DFT results

Task: estimate the rev-vdW-DF2//r²SCAN+rVV10 result for the reaction [C2H3O2]* + Mo(C6H6)2 → [C2H3O2]Mo(C6H6)* + C6H6 at a full inhibitor layer of acetic acid (bound by AcOH + OH* → C2H3O2* + H2O; 3.4 per nm²), less one molecule per cell, on amorphous SiO2 with 4.1 OH per nm² (1.45 nm² cell) (remark: not checked against measurements; from a constrained structure, not a true saddle; one patch of a glass that a learned potential made; the slab has a lower form).
Answer: energy barrier with respect to the adsorbed state 1.71 eV

Q: What does RPBE//r²SCAN+rVV10 give for the reaction GeH2(g) + H* → GeH3* (insertion in a surface bond) at a surface Si atom that is rebonded to a step on stepped H-covered Si(001)-(2×1) with SB steps of the rebonded type (slab model with a 4.73 nm² lateral cell) (remark: not checked against measurements)?
A: The activation energy with respect to the adsorbed reactant is 0.09 eV, the ΔE‡ measured from the infinitely separated reactants is -0.29 eV and the activation energy of the reverse reaction is 1.39 eV.